Crystal & Space group & Case & Theory & Remark & Result \\
\hline
hexagonal InNi$_3$ & - & at T = 600 K & DFT (r2SCAN) & metallic, and in good metals electrons carry most of the heat; the lattice part leaves out scattering by electrons, so may be too high & κ$_L$ 2.5 W/m-K; lattice thermal conductivity κ$_l$ in the absence of isotopic disorder 2.6 W/m-K; lattice contribution to the thermal conductivity with 100 nm grains 2.2 W/m-K; thermal diffusivity α (lattice only) 0.79 mm²/s; ρc_v 3.21 MJ/(m³ K); specific-heat-weighted anharmonic phonon linewidth in percent of frequency 3.8 \\
Cl$_8$CoMg$_3$ & R$\bar{3}$m, #166 & at T = 300 K & r²SCAN+U+rVV10 & - & κ$_L$ 4.9 W/m-K; lattice thermal conductivity κ$_l$ in the absence of isotopic disorder 4.9 W/m-K; lattice contribution to the thermal conductivity with 100 nm grains 3.7 W/m-K; thermal diffusivity α (lattice only) 2.8 mm²/s; ρc_v 1.74 MJ/(m³ K); specific-heat-weighted anharmonic phonon linewidth in percent of frequency 2.3 \\
marcasite-type OsSb$_2$ & - & at T = 300 K & DFT (r2SCAN) & - & κ$_L$ 25 W/m-K; lattice thermal conductivity κ$_l$ in the absence of isotopic disorder 26 W/m-K; lattice contribution to the thermal conductivity with 100 nm grains 14 W/m-K; thermal diffusivity α (lattice only) 14 mm²/s; ρc_v 1.82 MJ/(m³ K); specific-heat-weighted anharmonic phonon linewidth in percent of frequency 0.25 \\
In$_4$O$_9$Sc$_2$ & P$\bar{3}$c1, #165 & at T = 300 K & DFT (r2SCAN) & - & κ$_L$ 10 W/m-K; lattice thermal conductivity κ$_l$ in the absence of isotopic disorder 10 W/m-K; lattice contribution to the thermal conductivity with 100 nm grains 5.1 W/m-K; thermal diffusivity α (lattice only) 3.9 mm²/s; ρc_v 2.64 MJ/(m³ K); specific-heat-weighted anharmonic phonon linewidth in percent of frequency 1.8 \\
Mg$_3$Se$_4$Zn & P$\bar{4}$3m, #215 & at T = 600 K & r²SCAN+rVV10 & - & κ$_L$ 6.8 W/m-K; lattice thermal conductivity κ$_l$ in the absence of isotopic disorder 6.9 W/m-K; lattice contribution to the thermal conductivity with 100 nm grains 4.1 W/m-K; thermal diffusivity α (lattice only) 4.2 mm²/s; ρc_v 1.62 MJ/(m³ K); specific-heat-weighted anharmonic phonon linewidth in percent of frequency 2.2 \\
Mg$_2$N$_4$SiSn & I$\bar{4}$2m, #121 & at T = 300 K & DFT (r2SCAN) & - & κ$_L$ 49 W/m-K; lattice thermal conductivity κ$_l$ in the absence of isotopic disorder 55 W/m-K; lattice contribution to the thermal conductivity with 100 nm grains 19 W/m-K; thermal diffusivity α (lattice only) 22 mm²/s; ρc_v 2.29 MJ/(m³ K); specific-heat-weighted anharmonic phonon linewidth in percent of frequency 0.35 \\
orthorhombic gadolinium ferrite & - & temp. 300 K & r²SCAN+U & - & κ$_L$ along a 5.3 W/m-K; b-axis lattice thermal conductivity 5.8 W/m-K; lattice thermal conductivity along the c axis 6.1 W/m-K \\
BO$_8$P$_2$RbZn & P$\bar{1}$, #2 & at T = 300 K & DFT (r2SCAN) & - & κ$_L$ along a 1.8 W/m-K; b-axis lattice thermal conductivity 1.1 W/m-K; lattice thermal conductivity along the c axis 1.4 W/m-K \\